BaTiN2 in I-42d, at 5 GPa; DFT (PBEsol) (remark: without LO-TO splitting); highest-frequency Γ mode without LO–TO splitting: 865 cm-1
YBiO2I2 in P4mm, +3% biaxial strain in the (001) plane; DD-PBE0; theoretical Eg: 2.67 eV
BiBr₄Cl₂InRb₂ in P1; PET-MAD-S 1.6 (machine-learned potential); formation energy per atom: -1.49 eV atom⁻¹
As₂Ga₄InP₃ in R3m; MACE-MPA-0 (machine-learned potential); C44: 32.67 GPa; isotropic Poisson ratio (VRH): 0.278; Vickers hardness (empirical model): 5.528 GPa; longitudinal sound velocity vl (polycrystalline): 5.106 km s⁻¹; aggregate shear-wave velocity VS: 2.831 km s⁻¹; θD from elastic constants: 329.5 K
Al₃Ca₃Ga₂Zn in P6̄2m, in the unit cell of Ca₃ZnAl₃Sn₂; DFT (PBEsol); resistivity ρ at 300 K: 42.9 uOhm cm
TaMoRu3Ag3 in P-6m2, on the lattice of TaMoRu3Pt3; OFR2; theoretical Eg: 0.00 eV
Bi₂Ni in C2/m, at 1.5 GPa; WC; atomic volume: 22.7 Å³ per atom
CPb₂ in I4̄m2; DFT-LDA; average DOS within approximately ±0.2 eV of the Fermi level: 0.442 states/eV per atom
Mo₄NbW in Cmmm; SevenNet-l3i5 (machine-learned potential); K0: 257 GPa
CuSr₂ in Fm3̄m; DFT (PBEsol); direction-averaged Drude plasma frequency: 3.476 eV; orientationally averaged ρλ figure of merit: 16.52 10⁻¹⁶ Ω m²; isotropic Poisson ratio (VRH): 0.388
TiW3B4 in Pmm2; DFT (r2SCAN); resistivity ρ at 300 K: 16.7 uOhm cm
Pt₂SrTi₂ in I4/mmm; HSE12s; theoretical Eg: 0.00 eV